{"formula": "zinc-blende mercury(II) selenide", "sg": "F4̄3m", "case": "(110) surface plane, t_film = 15.5 Å", "xc": "PBE", "ionization energy [eV]": 5.3, "experimental value": "HgSe (F-43m): ionisation energy = 5.8 eV (photoelectric threshold)"}
{"formula": "Pd", "sg": "Fm-3m", "case": "neutral O interstitial, 27-atom cell, from the pure elements", "xc": "SevenNet-0 (machine-learned potential)", "formation energy [eV]": 0.7}
{"formula": "trigonal AlGaNAs", "sg": "P3m1", "case": "Ge at the Ga position, 1 out of 9", "xc": "PBE", "lattice constant a [Å]": 3.636, "lattice constant c [Å]": 6.029, "mean distance from the doped site to its 3 nearest neighbours [Å]": 2.477, "change in volume per atom [%]": 1.139}
{"formula": "orthorhombic NiPd₂Co", "sg": "Pmm2", "case": "(110) surface plane, t_film = 6.4 Å", "xc": "r2SCAN", "magnetic moment [μB per atom]": 0.9}
{"formula": "orthorhombic GeSi₃O₈", "sg": "Cmmm", "case": "neutral Li interstitial defect, 24-atom supercell, referenced to the pure elements", "xc": "PBE", "formation energy [eV]": 2.4}
{"formula": "rhombohedral Sc₂OSeTe", "sg": "R3m", "case": "(112̄0) surface plane, t_film = 3.7 Å", "xc": "PBE", "electron affinity [eV]": 4.1}
{"formula": "orthorhombic Al₃NiRu₂", "sg": "Cmmm", "case": "(010) surface plane, t_film = 12.3 Å", "xc": "PBEsol", "computed band gap [eV]": 0.0}
{"formula": "orthorhombic zirconium ruthenium phosphide", "sg": "Pnma", "xc": "PBE", "density of states within about 0.4 eV of the Fermi level [states/eV per atom]": 0.553}
{"formula": "MgZn3O4", "sg": "P-43m", "case": "neutral Cu interstitial, 32-atom cell, from the pure elements", "xc": "PET-OMat-S (machine-learned potential)", "formation energy [eV]": 3.2}
{"formula": "triclinic Al₃Ga₃P₅As", "sg": "P1", "xc": "HSEsol", "computed widest gap near the Fermi level [eV]": 2.152, "computed gap between filled and empty levels [eV]": 2.152}
{"formula": "orthorhombic molybdenum hemicarbide", "sg": "Pbcn", "case": "(001) surface plane, t_film = 5.2 Å", "xc": "PBEsol", "surface energy [J/m²]": 3.5}
{"formula": "rhombohedral Ni₄Pt₂Fe", "sg": "R3̄m", "xc": "SevenNet-l3i5 (machine-learned potential)", "shear modulus (Hill average) [GPa]": 67.17, "Young's modulus (Hill average) [GPa]": 184.8, "elastic constant C11 [GPa]": 372.4, "elastic constant C12 [GPa]": 210.8, "elastic constant C13 [GPa]": 173.2, "elastic constant C33 [GPa]": 377.1}